DFT results

Task: estimate the r2SCAN+rVV10 result for Co2I3Cl in C2.
Answer: largest atom-resolved magnetic moment 2.36 Bohr magnetons, Js 0.00 T and FM stabilisation energy against the most favourable competing order -48 meV per magnetic atom

Task: estimate the HSE06 result for thallium cadmium selenide (Tl2Cd3Se4) in C2/c.
Answer: calculated energy gap 2.1 eV

Task: estimate the AFQMC on cohesion (against r2SCAN) result for thallium aluminum oxide (TlAlO2) in Fd-3m.
Answer: AFQMC correction to the cohesive energy 0.03 eV atom⁻¹

Q: What does r²SCAN give for tantalum technetium boride (Ta2TcB2) in P4/mbm?
A: The ΔHf is -0.8 eV atom⁻¹.